At the PBEsol level, CaPd₃B (Pm3̄m, No. 221) shows a heat of formation of -0.56 eV atom⁻¹.